DFT results

When the reaction CH3OH* → CH2OH* + H* on Rh(211) precovered with 5.6 Cl per nm² (1.07 nm² cell) is calculated with RPBE//rev-vdW-DF2 (remark: not checked against measurements), the ΔEr (each adsorbed species calculated separately) is 0.41 eV. When the decomposition of surface-bound O2 to 2 surface-bound oxygen atoms on Ir(211) already carrying 9.1 O per nm² (surface cell area 1.09 nm²) is calculated with optB88-vdW//rev-vdW-DF2 (remark: not checked against measurements; the layer rearranges into a higher form than its reference, and a lower one may exist; the layer has a lower arrangement that the search missed; the search may have missed a lower arrangement of the layer), the ΔEr (each adsorbed species calculated separately) is -1.30 eV. When Br migration from adsorbed ZrBr4 to adsorbed Al(N(CH3)2)2 to give Al(N(CH3)2)2Br* + ZrBr3* on Al-terminated D023-ZrAl3(110) is calculated with optB88-vdW//rev-vdW-DF2 (remark: this method puts whole depositions too far uphill), the ΔEr (each adsorbed species calculated separately) is 0.27 eV. When Al(C2H5)Cl2* → AlCl2* + C2H5* on the Al/Cu-terminated η2-CuAl(001) surface, indexed with b < c < a is calculated with optB88-vdW//rev-vdW-DF2 (remark: this method puts whole depositions too far uphill), the ΔEr (each adsorbed species calculated separately) is 0.22 eV. When H abstraction from HCOOH* forming COOH* and H* on Ru(0001) functionalized with 2.5 acac per nm² (1.59 nm² cell, acac: acetylacetonate) is calculated with r2SCAN+rVV10//rev-vdW-DF2 (remark: not checked against measurements), the ΔEr (each adsorbed species calculated separately) is -0.80 eV. When the reaction SnH3* → SnH2* + H* (decomposition of an adsorbed fragment; the group's H moves to a surface Ge atom that is two bonds from its site, and its Sn atom bonds to a surface Ge atom that is two bonds from its site) at the two atoms of one dimer (Ge-SnH3 and Ge-H) on otherwise uncovered germanium (001) surface with 2×1 periodicity (2.56 nm² surface cell) is calculated with rev-vdW-DF2//r2SCAN+rVV10 (remark: not checked against measurements; a state with two lone dangling bonds may have a lower, spin-polarized form), the reaction energy, E(products) − E(reactants) is -0.10 eV. When the reaction Al(Me-amd)Cl2* → Al(Me-amd)Cl* + Cl* on Al-terminated NiAl(100) (Me-amd: N,N'-dimethylacetamidinate) is calculated with r2SCAN+rVV10//rev-vdW-DF2 (remark: this method puts whole depositions too far uphill), the ΔEr (each adsorbed species calculated separately) is -0.07 eV. We ran rev-vdW-DF2 on Hf(NH2)F2(a) → Hf(NH2)F(a) + F(a) on HfN(100)-Hf/N (remark: this method puts whole depositions too far uphill) and found that its ΔEr (each adsorbed species calculated separately) is 0.13 eV. When the etch step (*NH)Si(CH3)3 + HF(g) + H2O(g) → *NH2 + H2O(g) + SiF(CH3)3(g) (HF breaking the last Si-N back bond, with H2O as the proton's relay) on OH-terminated SiO2(101) (α-cristobalite, single silanols, 4.9 OH nm⁻²) (1.63 nm² surface cell) is calculated with HSE06-D3(BJ)//r2SCAN+rVV10 (remark: not checked against measurements), the reaction energy from separated reactants to separated products is -0.36 eV, the ΔE on going from isolated reactants to isolated products at the preferred site among those tested is -0.55 eV and the E(adsorbed products) − E(separated reactants) is -1.56 eV.